Task: estimate the PBEsol ΔSCF on r2SCAN+rVV10 geometries result for a surface Mo atom (bonded to 10 Mo, and to Cl of the adsorbate; level with the adsorbate-free surface's top heavy atom; one of 3 alike) beside the adsorbed product of the step SiH2Cl2 → SiH2Cl* + Cl* on Mo(110) (clean surface) (coverage 0.89 per nm²) (remark: its lab check passed, but had no case like this; the product may have lower forms).
Answer: Mo 3d5/2 binding energy (referenced to the Fermi level, calibrated to one measured line) 227.75 eV and Mo 3d5/2 relative binding energy (substrate line set to zero) -0.15 eV